DFT results

At the r2SCAN, for the best-conducting or the mean polarisation level, BaPtGe (#198) shows a lowest plasmon energy (best-conducting or mean polarization) of 10.74 eV. At the hybrid DFT (HSE06) level, Sm4O4S3 (#38) (remark: 4f levels left out) shows a theoretical bandgap of 3.2 eV.